Simulation summary

At the r²SCAN on HSE06 geometries level, Au on Al's site in wurtzite AlN (P63mc) (charge +1, spin 3/2, about C3v symmetry, nucleus: N with 3 Al at 1.89 to 1.91 Å and 1 Au at 2.11 Å, 2.11 Å from the atom with the most spin, mean of 3 alike) shows a CQ(¹⁴N) of 4.05 MHz and a ∫(ρ↑ − ρ↓) dV over the atom's Voronoi cell of 0.442 electrons.
According to r²SCAN on HSE06 geometries, the N vacancy complexed with Ga-site Ca in GaN (charge +1, spin 1/2, about Cs symmetry, nucleus: N with 4 Ga at 1.90 to 1.97 Å, 1.9 Å from the atom with the most spin, mean of 2 alike) has a CQ(¹⁴N) of 0.77 MHz and a ∫(ρ↑ − ρ↓) dV over the atom's Voronoi cell of 0.034 electrons.
According to PBEsol on HSE06 geometries, a B-on-N antisite defect in BN (F-43m) (charge +1, spin 1/2, about Cs symmetry, nucleus: N with 4 B at 1.52 to 1.58 Å, 2.64 Å from the atom with the most spin, mean of 2 alike) (remark: the ground state is unsure; the sign means little, as η is near 1) has a CQ(¹⁴N) of 0.31 MHz.